DFT results

vacuum-separated HfO<sub>2</sub> (111) slab containing 2 cation planes and constructed from the non-centrosymmetric orthorhombic structure (space group Pca2_1), polar axis c, bare / HSE06 on r2SCAN+rVV10 geometries (remark: not checked against measurements; includes the effect of the field from its faces' net charge) / slab energy in excess of the bulk crystal divided by the total area of both surfaces 1.225 J m-2 / E − E(bulk monoclinic P21/c) 930.8 meV per cation
a free-standing (011) film of 8 cation layers cut from polar orthorhombic (Pca21) Hf0.5Zr0.5O2, polar axis c, Hf and Zr in alternate planes, with 3 H2O taken up on each face per 37 Å² cell / LDA on r2SCAN+rVV10 geometries (remark: not checked against measurements; includes the effect of the field from its faces' net charge) / surface excess energy per unit area relative to the parent crystal and gaseous H<sub>2</sub>O at 0 K, averaged over both sides -0.350 J m-2 / E − E<sub>ref</sub> (ref.: bulk monoclinic P21/c with isolated H<sub>2</sub>O at 0 K) -59.1 meV per cation